DFT results

At the r²SCAN+rVV10 level, cubic Fr2InAmI6 in Fm-3m, no. 225 shows a first-neighbor distance r(Am–I) of 3.10 angstrom, a first-neighbor distance r(In–I) of 3.12 angstrom and a first-neighbor distance r(Fr–I) of 4.40 angstrom.
According to r2SCAN meta-GGA, Ba2NpHfO6 in C2/m has a first-neighbor distance r(Hf–O) of 2.09 angstrom, a first-neighbor distance r(Np–O) of 2.24 angstrom and a first-neighbor distance r(Ba–O) of 2.73 angstrom.
According to r2SCAN meta-GGA, triclinic Sr6MgTe8O22 in P1, no. 1 has a first-neighbor distance r(Te–O) of 1.84 angstrom, a first-neighbor distance r(Mg–O) of 1.99 angstrom and a first-neighbor distance r(Sr–O) of 2.42 angstrom.
According to r²SCAN+rVV10, cubic Ba4S in Pm-3m, no. 221 has a first-neighbor distance r(Ba–S) of 3.18 angstrom and a shortest Ba–Ba distance of 4.50 angstrom.
At the r²SCAN+U+rVV10 level, monoclinic Ag5NiCl12 in C2/m, no. 12 shows a first-neighbor distance r(Ni–Cl) of 2.37 angstrom and a first-neighbor distance r(Ag–Cl) of 2.41 angstrom.
According to r²SCAN+rVV10, Na3Y2PuTe6 in C2/m has a first-neighbor distance r(Y–Te) of 3.09 angstrom, a first-neighbor distance r(Pu–Te) of 3.13 angstrom and a first-neighbor distance r(Na–Te) of 3.19 angstrom.
According to r2SCAN meta-GGA, Ba2MgAl3Ge4 in P-4m2 has a first-neighbor distance r(Al–Ge) of 2.61 angstrom, a first-neighbor distance r(Mg–Ge) of 2.75 angstrom and a first-neighbor distance r(Ba–Ge) of 3.42 angstrom.
According to r²SCAN+rVV10, In4SbTe3 in I4/mmm has a first-neighbor distance r(In–Sb) of 3.02 angstrom and a first-neighbor distance r(In–Te) of 3.07 angstrom.
At the r2SCAN meta-GGA level, hexagonal CaPt2Al in P6_3/mmc, no. 194 shows a first-neighbor distance r(Pt–Al) of 2.57 angstrom and a first-neighbor distance r(Ca–Pt) of 3.03 angstrom.
At the r2SCAN meta-GGA level, K3CuZn2F9 in C2/m shows a first-neighbor distance r(Cu–F) of 1.89 angstrom, a first-neighbor distance r(Zn–F) of 2.00 angstrom and a first-neighbor distance r(K–F) of 2.80 angstrom.
At the r²SCAN+rVV10 level, monoclinic Sc4NIBr4 in C2/m, no. 12 shows a first-neighbor distance r(Sc–N) of 2.14 angstrom, a first-neighbor distance r(Sc–Br) of 2.69 angstrom and a first-neighbor distance r(Sc–I) of 3.07 angstrom.
According to r2SCAN meta-GGA, orthorhombic TaIrCu in Imm2, no. 44 has a first-neighbor distance r(Ir–Cu) of 2.70 angstrom and a first-neighbor distance r(Ta–Cu) of 2.70 angstrom.
At the r2SCAN meta-GGA level, tetragonal SrPt4B4 in I4/m, no. 87 shows a first-neighbor distance r(Pt–B) of 2.08 angstrom and a first-neighbor distance r(Sr–B) of 3.24 angstrom.
At the r2SCAN meta-GGA level, tetragonal Ho2RhIn8 in P4/mmm, no. 123 shows a first-neighbor distance r(Rh–In) of 2.74 angstrom, a shortest In–In distance of 2.97 angstrom and a first-neighbor distance r(Ho–In) of 3.21 angstrom.
At the r2SCAN meta-GGA level, Lu(SeO3)F in P21/m shows a first-neighbor distance r(Se–O) of 1.67 angstrom and a first-neighbor distance r(Lu–F) of 2.14 angstrom.
At the r2SCAN meta-GGA level, monoclinic Ta5Cu in C2/m, no. 12 shows a first-neighbor distance r(Ta–Cu) of 2.78 angstrom and a shortest Ta–Ta distance of 2.79 angstrom.